Compound, Space group, Functional, Elastic constant C13 [GPa], Elastic constant C33 [GPa], Elastic constant C44 [GPa]
NiZnSn2, P-3m1, PBEsol, 52.33, 161.5, 47.00
Al₂CS, R3m, PBE, 30.02, 139.5, 42.22